Computed values

amorphous In-Ga-Zn oxide (In:Ga:Zn = 2:2:1), In atom (bonded to 5 O and 1 H; to 5 O without the defect; 2.02 Å from the defect) at interstitial H (charge -1; as H on metal; nearest metals Ga at 1.8 Å, In at 2.0 Å, In at 2.7 Å, In at 3.0 Å and Ga at 3.0 Å); HSE06 on r2SCAN geometries (remark: such values missed their lab check, which had only other elements; a learned potential made the glass; usually not the lowest form at this charge); quadrupole coupling C_Q of ¹¹⁵In 240 MHz
InGaZnO4 in a low-density amorphous state at 5.24 g/cm³, H atom (neighbours Zn at 1.75 Å (which has 2 O), In at 1.78 Å (4 O); nearest O at 2.52 and 2.56 Å) at an O vacancy holding one H (charge -1; as H on metal; the missing O was bonded to 1 Ga and 2 Zn; nearest metals Zn at 1.3 Å, Zn at 1.6 Å, Ga at 1.7 Å, In at 3.1 Å and Zn at 3.5 Å); HSE06 on r2SCAN geometries (remark: such values missed their lab check, which had only other elements; a learned potential made the glass; metals trap two of the electrons, and in HSE06 such forms are almost never as stable as charge +1); quadrupole coupling C_Q of ²H 0.063 MHz; field-gradient asymmetry η 0.40
gas-phase dissociation MoCl3(OMe)⁻ → MoCl2(OMe)⁻ + Cl; ωB97M-V//ωB97X-D3(BJ) (remark: not checked against measurements); dissociation energy at 0 K 4.08 eV
the gas-phase reaction Ti(C5Me5)(OH)3 → Ti(C5Me5)(OH)2 + OH; ωB97M-V//PBE0-D3(BJ) (remark: not checked against measurements); bond dissociation enthalpy at 298 K 396.3 kJ/mol; Gibbs energy of reaction at 298 K and 1 bar 344 kJ/mol; Gibbs energy of reaction at 500 K and 1 bar 310 kJ/mol; Gibbs energy of reaction at 700 K and 1 bar 276 kJ/mol
the gas-phase dissociative electron attachment e⁻ + FeCl → Fe⁻ + Cl; r2SCAN-D4//ωB97X-D3(BJ) (remark: not checked against measurements; a ground state's spin is unsure); thermochemical threshold energy at 0 K 3.43 eV
tetragonal (P42/nmc) ZrO2, clamped to the polar phase's (101) plane at 0% biaxial strain, in its own lowest orientation; DFT-LDA (remark: not checked against measurements); shortest edge of the pseudocubic cell 5.016 Å; middle edge of the pseudocubic cell 5.041 Å; longest edge of the pseudocubic cell 5.125 Å
gas-phase reaction Co(EtCp)2 + HF → Co(EtCp)F + EtCpH; ωB97M-V//PBE0-D3(BJ) (remark: not checked against measurements; a ground state's spin is unsure); reaction enthalpy at 298 K 56.3 kJ/mol; Gibbs energy of reaction at 298 K and 1 bar 31 kJ/mol; Gibbs energy of reaction at 500 K and 1 bar 16 kJ/mol; Gibbs energy of reaction at 700 K and 1 bar 2 kJ/mol
amorphous In2O3, O atom (neighbours In at 2.07 Å (which has 5 O), In at 2.08 Å (6 O), In at 2.10 Å (5 O); 2.94 Å from the defect) at an O vacancy (charge +2; the missing O was bonded to 3 In; nearest metals In at 2.4 Å, In at 2.6 Å, In at 2.8 Å, In at 3.8 Å and In at 3.9 Å); r2SCAN meta-GGA (remark: not checked against measurements; a learned potential made the glass; without the cell's charged background, about 0.2 eV higher per unit of positive charge; with the core hole its sign may differ); initial-state O 1s binding-energy shift (relative to its element's mean in the defect-free film) 0.01 eV; initial-state O 1s binding-energy shift (relative to the same atom without the defect) 0.42 eV
a-HfO2 slab with 6.7 surface OH per nm², reaction [C4H9S]* + HfI4 → I* + [C4H9S]HfI3 at a full inhibitor layer of butanethiol (bound by BuSH + OH* → C4H9S* + H2O; 3.3 per nm²), less one molecule per cell,, 1.19 nm² periodic slab model; HSE06-D3(BJ)//r2SCAN+rVV10 (remark: not checked against measurements; from a constrained structure, not a true saddle; one patch of a glass that a learned potential made); transition-state energy (relative to the separated reactants) -1.94 eV; activation barrier (from the adsorbed state) 0.09 eV
the reaction TiCp(NH)* → TiCpN* + H* on N/Ti-terminated TiN(100); optB88-vdW//rev-vdW-DF2 (remark: the same calculation in rev-vdW-DF2 missed its lab check; the barrier may be too low, as DFT didn't follow the whole path); activation barrier from the adsorbed reactant 1.07 eV
4H-SiC [P63mc], C on Si's site next to a vacancy of Si, 4H polytype, charge -1, spin 3/2, on the hexagonal site of Si and the quasi-cubic site of Si, about Cs symmetry, nucleus: C with 3 Si at 1.82 to 1.84 Å, 3.41 Å from the atom with the most spin, mean of 2 alike; HSE06 hybrid DFT; isotropic ¹³C hyperfine coupling a 42.4 MHz; axial ¹³C hyperfine coupling b (A∥ = a + 2b) 16.4 MHz; net spin on the atom (in its Voronoi cell) 0.567 electrons; net s spin on the atom (in its PAW sphere) 0.027 electrons; net p spin on the atom (in its PAW sphere) 0.284 electrons
reaction Ru(acac)2(CO)2* → Ru(acac)2(CO)* + CO* on Al-terminated RuAl(100) precovered with 1.9 acac per nm², 1.61 nm² cell, acac: acetylacetonate; r2SCAN+rVV10//rev-vdW-DF2 (remark: the same calculation in rev-vdW-DF2 missed its lab check on clean surfaces' barriers; the barrier may be too high, as the path starts above the reactants' lowest state; the saddle has no imaginary mode on a rigid slab); activation barrier from the adsorbed reactant 1.50 eV
Si(100)-(2×1):Cl with one Cl per dimer atom, Mo(CO)6 adsorbed, 1.18 nm² periodic slab model; transition-state theory on optB88-vdW//r2SCAN+rVV10 (remark: not checked against measurements); log10 of the rate constant of molecular desorption in s⁻¹ (150 °C) 12.6
amorphous indium gallium zinc oxide with an atomic ratio of In:Ga:Zn = 3:1:2, O atom (neighbours Ga at 1.84 Å (which has 4 O), Zn at 1.94 Å (5 O), In at 2.33 Å (5 O), In at 2.36 Å (6 O)), quenched sample no. 2, free of defects, convolved with a 1 eV broadening function, energies calibrated on the observed peak of ZnO; LAK with a full core hole on r2SCAN geometries (remark: such values missed their lab check; a learned potential made the glass); onset of the O K-edge absorption (where the cross-section reaches 0.25 Mb) 532.09 eV; centroid of the O K-edge absorption (over 528 to 548 eV) 538.59 eV; peak energy of the O K-edge absorption (1st of 4 peaks) 533.8 eV; peak energy of the O K-edge absorption (2nd of 4 peaks) 535.3 eV; peak energy of the O K-edge absorption (3rd of 4 peaks) 538.8 eV; peak energy of the O K-edge absorption (4th of 4 peaks) 547.3 eV
aqueous Si–Si hydrolysis of the silicon model cluster SiH2(SiH3)–SiH3, adduct-free direct route in pure H₂O, 3 explicit waters in addition to the reactants; r2SCAN-D4/SMD//B3LYP-D4 (remark: this method missed its lab check; the change with temperature is unreliable); log10 of the Eyring rate per bond in s⁻¹ (80 °C, in pure water) -6.8; log10 of the Eyring rate per bond in s⁻¹ (160 °C, in pure water) -4.6
Ga2O3 with an amorphous structure, O atom (neighbours Ga at 1.82 Å (which has 4 O), Ga at 1.98 Å (5 O), Ga at 2.00 Å (5 O)), quenched sample no. 4, free of defects, convolved with a 1 eV broadening function, energies calibrated on the observed peak of ZnO; LAK with a full core hole on r2SCAN geometries (remark: not checked against measurements; a learned potential made the glass); peak cross-section of the O K-edge absorption (1st of 4 peaks) 0.99 Mb; peak cross-section of the O K-edge absorption (2nd of 4 peaks) 0.78 Mb; peak cross-section of the O K-edge absorption (3rd of 4 peaks) 0.99 Mb; peak cross-section of the O K-edge absorption (4th of 4 peaks) 0.40 Mb
wurtzite GaN [P63mc], Cu on Ga's site, charge +1, spin 3/2, about C3v symmetry, nucleus: Cu with 4 N at 1.96 Å, part of the defect and with the most spin; r2SCAN on HSE06 geometries (remark: not checked against measurements); quadrupole coupling eQVzz/h of ⁶³Cu -3.60 MHz
amorphous GaZnO_x (Ga/Zn = 2/1), O atom (bonded to 1 Ga and 2 Zn; 3.62 Å from the defect) at interstitial H (charge -1; as H on metal; nearest metals Ga at 1.7 Å, Ga at 1.8 Å, Ga at 3.2 Å, Ga at 3.3 Å and Ga at 3.6 Å); r2SCAN meta-GGA (remark: such values missed their lab check; a learned potential made the glass; usually not the lowest form at this charge; includes a lasting rearrangement of the glass); quadrupole coupling C_Q of ¹⁷O 4.89 MHz; field-gradient asymmetry η 0.63
a-Al2O3 slab with 7.2 surface OH per nm², reaction O-H* + Hf(NMe2)4 → O-Hf(NMe2)3* + HNMe2 (Hf(NMe2)4 = tetrakis(dimethylamido)hafnium) at a full inhibitor layer of acetic acid (bound by AcOH + OH* → C2H3O2* + H2O; 5.4 per nm²), less one molecule per cell,, surface cell area 1.11 nm², p = 10 Pa; transition-state theory on ωB97M-V//r2SCAN+rVV10 (remark: not checked against measurements; from a constrained structure, not a true saddle; one patch of a glass that a learned potential made; the reference layer relaxed to a lower form; the slab has a lower form; with estimated vibrations); log10 of the net rate per site in s⁻¹, ignoring competing reactions (150 °C) -17.3; log10 of the net rate per site in s⁻¹, ignoring competing reactions (250 °C) -15.1; log10 of the net rate per site in s⁻¹, ignoring competing reactions (350 °C) -13.6
unimolecular decomposition of the isolated Sc(NCO)3 cation to Sc(NCO)2 + NCO⁺; ωB97M-V//ωB97X-D3(BJ) (remark: not checked against measurements); dissociation energy at 0 K 6.44 eV
the reaction WCl6(g) + 10 SiH3Cl(g) → WSi2(s) + 8 SiCl2(g) + 15 H2(g); ωB97M-V with measured sublimation enthalpies and rev-vdW-DF2's formation energy of the solid (remark: this method missed its lab check); reaction enthalpy at 298 K 4.69 eV
zinc-blende GeSi [F-43m], Pt on Ge's site; DD-RSH-CAM; distance from the Pt atom to its nearest neighbour, Si (charge +1) 2.34 Å; displacement of the Pt atom from the lattice site (charge +1) 0.06 Å; distance from the Pt atom to its nearest neighbour, Si (charge 0) 2.30 Å; displacement of the Pt atom from the lattice site (charge 0) 0.21 Å; distance from the Pt atom to its nearest neighbour, Si (charge -1) 2.30 Å; displacement of the Pt atom from the lattice site (charge -1) 0.18 Å
gas-phase dissociative electron attachment e⁻ + MoMeF2 → MoMeF + F⁻; ωB97M-V//ωB97X-D3(BJ) (remark: not checked against measurements); thermochemical threshold energy at 0 K 2.13 eV
gas-phase reaction FeCp2 → FeCp + Cp; a collision-limit estimate on CCSD(T)//PBE0-D3(BJ) (remark: not checked against measurements; a ground state's spin is unsure; a large T1 diagnostic); log10 of an upper bound on the high-pressure rate constant in s⁻¹ (200 °C) -30.3; log10 of an upper bound on the high-pressure rate constant in s⁻¹ (300 °C) -21.0; log10 of an upper bound on the high-pressure rate constant in s⁻¹ (400 °C) -14.5